MgHgTe₂ [I-42d, #122], (101) facet; r2SCAN; specific surface energy: 0.34 J/m2
Na₂MnTiS₄ [P2/m, #10], (20-1) facet; r2SCAN; specific surface energy: 0.49 J/m2